Q: What does r2SCAN+rVV10 give for a C atom (in C2H8NSi; bonded to 3 H and C) of the adsorbed product of the step O-SiH2(NEt2)* → O-SiH2(NHEt)* + CH2=CH2 (earlier: SiH2(NEt2)2 binds at O-H and loses NEt2 as HNEt2) on amorphous SiO2 with 4.1 OH per nm² (coverage 0.69 per nm²) (remark: one small patch, and a learned potential made the glass; the surface is metastable, as it has a lower form; the product may have lower forms)?
A: The d_C-H is 1.09 angstrom, the bond length d(C-C) is 1.52 angstrom and the height relative to the topmost heavy atom of the surface before adsorption is -0.7 angstrom.

Q: What does r²SCAN give for La on Hf's site next to Nb on Hf's site in monoclinic HfO2 (P21/c) (charge 0) (remark: such values missed their lab check)?
A: The O 1s BE(defective) − BE(pristine), initial state only, single atom, higher-valued of 2 kinds of site at 3.0 Å from the defect centre is 0.23 eV, the O 1s XPS binding energy shift from the pristine host (initial-state approximation, one atom 3.4 Å away from the defect center) is -0.30 eV, the O 1s XPS binding energy shift from the pristine host (initial-state approximation, one atom 3.8 Å away from the defect center) is 0.24 eV, the O 1s XPS binding energy shift from the pristine host (initial-state approximation, one atom 3.9 Å away from the defect center) is -0.21 eV, the O 1s XPS binding energy shift from the pristine host (initial-state approximation, one atom 4.0 Å away from the defect center) is 0.38 eV and the O 1s XPS binding energy shift from the pristine host (initial-state approximation, one atom 4.2 Å away from the defect center) is -0.27 eV.